Calculated properties

CaZrSeO6 in P312, -0.8% equibiaxial strain in (11-20) by PET-OMAD-S+D3(BJ) (machine-learned potential) -> volume 12 Å³ per atom
YNiS3 in Pnma, -1% equibiaxial strain in (001) by SOGGA -> D(E) averaged from about 0.4 eV below to about 0.4 eV above EF 0.483 states/eV per atom
Cu5PS4Cl2 in Amm2 by HSE06 hybrid DFT -> calculated lowest direct band-gap energy E_dir 2.592 eV
In3Ga2P4As in I-4m2, P = 3 GPa by r2SCAN meta-GGA -> reciprocal of the direction-averaged inverse hole effective mass 0.189 mₑ
SrCuSe2 in Cmcm, constrained to the SrCuS2 lattice by HSE06 hybrid DFT -> D(E) averaged from about 0.2 eV below to about 0.2 eV above EF 0.097 states/eV per atom
PbZnTe2 in R3m by PET-OMat-S+D3(BJ) (machine-learned potential) -> volume 34 Å³ per atom
Ti5Ni3 in P4/mmm, biaxially strained by +2.4% in the (001) plane, cell otherwise fixed by MEAM (force field) -> E_strained − E_unstrained 13.71 meV per atom, mean in-plane stress σ∥ (positive = tensile) 6.112 GPa
V3Pb in Cmcm by DFT (PBEsol) (remark: without LO-TO splitting) -> maximum zone-center phonon frequency (no LO-TO splitting) 295 cm⁻¹